cubic ordered Na0.5Li0.5TaO3 [Fm-3m], pressurized to 2.5 GPa by HSE06@PBE → calculated band gap 4.15 eV
tetragonal ZrSc2BaO6 [P4/mmm] by GGA-PBE → effective mass of electrons 0.77 mₑ
monoclinic Bi3Sb [Pm], ε_[001] = +2.25%, uniaxial by MACE-MPA-0 (machine-learned potential) → strain energy 2.264 meV/atom, σ (uniaxial, tension positive) 0.898 GPa
rhombohedral ordered Sc0.5Ga0.5N [R-3m], at the lattice parameters of ScInN2 by DFT-LDA → calculated smallest direct gap 2.023 eV
Ge2SSe, sheet by GGA-PBEsol → calculated band gap 1.04 eV
ordered Sc2Se0.5S2.5, sheet by r2SCAN+D3(BJ) → calculated band gap 1.59 eV
rhombohedral germanium(II) sulfide [R3m] by rev-vdW-DF2 → ΔE relative to the B1 phase -11.32 meV/atom
trigonal ordered Ge0.625Si0.375 [P3m1], ε_[1-100] = +3.6%, uniaxial by GGA-PBEsol → lowest ω_opt(Γ) (< 0 if imaginary) 49.62 cm-1